With hybrid DFT (HSE06), we obtain for Zr3Mo5 (#229) (remark: doubtful: it includes the strain energy of another functional's geometry) a formation energy from the elements of 0.15 eV/atom.